| formula | case | method | remark | Fermi contact term for ⁶⁹Ga [MHz] | dipolar hyperfine coupling T(⁶⁹Ga) (A∥ = A_iso + 2T) [MHz] |
|---|---|---|---|---|---|
| gallium(III) nitride (GaN) | F_i–O_N complex, charge +1, spin 1/2, about C1 symmetry, nucleus: Ga with 4 N at 1.94 Å, 1.94 Å from the atom with the most spin | PBEsol on HSE06 geometries | this charge is never the stable one; the isotropic part lacks core polarization | -71.9 | -1.59 |